According to r2SCAN meta-GGA, the recoil ejection of GeH2 from the surface of (2×1)-reconstructed Si₀.₅Ge₀.₅(100) surface with one H bonded to each dimer atom and 1.6 HF per nm² added afterward (kick along the outward normal to the group GeH2 as a whole, which has 1 Ge-Ge and 1 Ge-Si bonds to the surface and whose Ge lies 1.34 Å below the highest atom, 1.22 nm² cell at 0 K) has a length of its Ge-Ge bond to the surface (before the kick) of 2.44 Å, a d(Ge–Si) for the bond to the surface before the kick of 2.40 Å, a mean Ge-H bond length within the group (before the kick) of 1.54 Å and a total Bader charge of the group before recoil of -0.08 e.